r2SCAN+rVV10 predicts that Tl2PuTe2O8 in P-1 has an electrons per atom (filled shells, O 2p) of 4.7 and a band centre from the valence band top (filled shells, O 2p) of -2.86 eV.
r2SCAN+rVV10 gives monoclinic Br₃PaS in C2/m, monoclinic a formation energy of -1.58 eV per atom.
HSE06 gives tetragonal AgCa₂Ni₂O₁₂V₃ in I4₁/acd, tetragonal a sizes of the largest moments within atomic spheres (Ni) of 1.72 μB.
r2SCAN gives rhombohedral In₃La₄ in R3̄, rhombohedral a magnetic moment of 0.00 μB per atom.
r2SCAN predicts that monoclinic Ac₂IrO₆ in P2₁/c, monoclinic has a nearest neighbours (Ir–O) of 1.92 Å and a nearest neighbours (Ac–O) of 2.52 Å.
r2SCAN+rVV10 gives monoclinic As₂AuSr₂ in C2/m, monoclinic a formation energy of -1.07 eV per atom.
r2SCAN predicts that tetragonal Ca₂Pd₄ScSn₃ in P4̄m2, tetragonal has a quadrupole coupling size (Sc) of 15.5 MHz and a highest NQR line (Sc) of 3.33 MHz.
r2SCAN gives ThAuSi in P-6m2 a colour CIELAB (L*) of 73, a colour CIELAB (a*) of -2, a colour CIELAB (b*) of 2 and a colour CIELAB (C*) of 3.